First-principles data

formula, system, method, remark, smallest-magnitude principal value of the ⁵¹V hyperfine tensor [MHz], middle ⁵¹V HFC tensor eigenvalue (sorted by absolute value) [MHz], largest-magnitude principal value of the ⁵¹V hyperfine tensor [MHz], isotropic hyperfine coupling of vanadium-51 due to core polarisation [MHz]
beta-Si3N4, "vanadium replacing silicon, charge -1, spin 1, about Cs symmetry, nucleus: V with 4 N at 1.88 to 1.94 Å, part of the defect and with the most spin", HSE06 hybrid DFT, "transition-metal guests' couplings missed their lab check; the orbital term is left out, and may be large", -60.7, -95.2, -131, -224